Computed values

At the RPBE level, Cl transport along the coincidence interface of Cu(111) with α-Al$_2$O$_3$(0001), Al-terminated (13:4 supercell match, relative rotation 13.9°, with the strain (-4.2% and -4.2%) applied to Al$_2$O$_3$) (remark: the same calculation in r2SCAN missed its lab check; an idealized interface; metastable, as the host can rebuild around the defect; the cell's two interfaces act on each other across the thin layer) shows an energy of interstitial or interstitialcy Cl above the most favourable Cl configuration there of 0.84 eV.